Computed values

Within LDA (SIESTA, unrelaxed, basis: single-ζ polarised, mesh ang: 24, reach ang: 9, transmission mesh ang: 90), a Σ3(111) grain boundary in Cu with its roomy atom taken out and S for its tight atom, in a 3-fold cell is found to have a specific grain boundary resistance of 0.829 fΩ m².